## a Si dangling bond (backed by three Si) near the interface of Si2N2O on Si(001), 1.0 Å into the Si from interface 2, total charge 0, reaction: Si• + H2O → Si-OH + H
RPBE + transition-state theory with a kT/h prefactor results
remark: one path at one site in one model; the bonds that change differ from those named; the released atom ends up bonded, not free; not checked against measurements
log10 of the zero-point-corrected reverse rate per second (at 125 °C): 1.3
log10 of the zero-point-corrected reverse rate per second (at 400 °C): 6.3

## threefold-coordinated Ge atom with one dangling bond and three Ge neighbours, near the interface between GeO2 and Ge(001), 0.9 Å into the Ge from interface 1, total charge 0, reaction: Ge• + H2O → Ge-OH + H
r2SCAN + transition-state theory with a kT/h prefactor results
remark: one path at one site in one model; the bonds that change differ from those named; the released atom ends up bonded, not free; may include a change elsewhere in the stack; not checked against measurements
log10 of the zero-point-corrected reverse rate per second (at 125 °C): 9.4
log10 of the zero-point-corrected reverse rate per second (at 400 °C): 11.1